Calculated properties

Cd4MgSTe4 (space group I-4m2) was studied in r2SCAN, where its lowest optical phonon frequency at Γ (imaginary shown as negative) equals 30.68 cm⁻¹.